Computed values

Crystal  Symmetry  Theory  Volume [A^3/atom]
Th$_3$Pt$_5$  No. 189  r²SCAN  22.0
SbAs3S6  Pc  r2SCAN+rVV10  24.3
3R-AgScO$_2$  -  r²SCAN  13.8
Sb$_3$AsO$_6$  No. 2  r2SCAN+rVV10  16.6